When monoclinic MgCrP4O12 in #15 is calculated with r²SCAN+U, the distance between the nearest phosphorus and oxygen atoms is 1.47 Å, the distance between the nearest magnesium and oxygen atoms is 1.98 Å and the distance between the nearest chromium and oxygen atoms is 2.03 Å.
When hexagonal terbium indate (TbInO3) in #185 is calculated with DFT (r2SCAN), the average Bader volume of Tb is 13.8 Å^3, the average Bader volume of In is 13.5 Å^3 and the average Bader volume of O is 14.4 Å^3.
We ran DFT (r2SCAN) on orthorhombic La3MgIn in #63 and found that its 5p orbital population per In atom (occupied states) is 2.3 and its centre of gravity of the occupied In 5p states with respect to the Fermi energy is -1.39 eV.
We ran r²SCAN+rVV10 shifted to the HSE06 gap on triclinic C16H16O6 in #2 and found that its threshold energy for direct absorption of 1 per micrometer is 3.97 eV, its calculated energy difference ΔE (absorption onset minus band gap) is 0.16 eV, its threshold energy for direct absorption of 10 per micrometer is 3.97 eV, its absorption coefficient at 589 nm from direct transitions is 0.00 per μm and its ideal solar cell efficiency for a 0.5 μm thick absorber with direct absorption only is 0.0 %.
We ran DFT (r2SCAN) on monoclinic Ba2AgGa2 in #12 and found that its real permittivity ε′ at 633 nm is -4.7 and its dielectric loss factor ε″ at 633 nm wavelength is 13.
We ran DFT (r2SCAN) on orthorhombic Hf6VRh5 in #59 and found that its net magnetization is 0.22 μ_B/atom.
When Sr4Ta2O9 in P63/m is calculated with DFT (r2SCAN), the bulk modulus is 91.7 GPa.
When Li2MoO3(TeO3) in P21/c is calculated with DFT (r2SCAN), the principal EFG component V_zz at the Mo site is 9.57 ×10²¹ V/m², the Mo quadrupolar asymmetry parameter η_Q is 0.65, the Mo quadrupolar coupling magnitude is 5.09 MHz, the Mo NQR frequency ν_NQR (highest line) is 1.43 MHz, the principal EFG component V_zz at the Te site is -49.6 ×10²¹ V/m² and the Te quadrupolar asymmetry parameter η_Q is 0.33.
When C18H13Br3N2O in P-1 is calculated with r²SCAN+rVV10, the electron DOS effective mass is 5.6 mₑ, the effective density of states for electrons at room temperature is 3.3e+20 cm⁻³, the energy difference between the first and second conduction bands is 0.24 eV, the effective mass of a hole (m*_h) is 17 mₑ, the valence-band density-of-states effective mass is 9.5 mₑ and the N_V (300 K) is 7.3e+20 cm⁻³.
We ran hybrid DFT (HSE06) on monoclinic CsRbAg2HfSe4 in #3 and found that its calculated band-gap energy is 2.68 eV.
We ran DFT (r2SCAN) on rhombohedral Sc8Ge3BiTe4 in #166 and found that its 5p orbital population per Te atom (occupied states) is 4.7 and its centre of gravity of the occupied Te 5p states with respect to the Fermi energy is -3.82 eV.
When trigonal NaCuSnCl6 in #163 is calculated with r²SCAN+rVV10, the normalized first moment of the occupied Cl 3p projected density of states about the VBM is -4.13 eV.